1. Ba4AgGe in C2/c: r2SCAN volume 43 Å³ per atom